When CoPtFeMn (No. 47) (ε_biax = -1% in the (100) plane) is calculated with PBE, the magnetic moment is 0.0 μB per atom.